Simulation summary

Formula & Symmetry & Case & Method & Remark & Result \\
\hline
MgIrCoAl intermetallic & No. 216 & (110) facet, slab thickness = 12.6 Å & HSE & doubtful & work function 4.18 eV \\
sulphotsumoite (Bi$_{3}$STe$_{2}$) & - & - & LDA+U & - & calculated gap between filled and empty levels 0.000 eV \\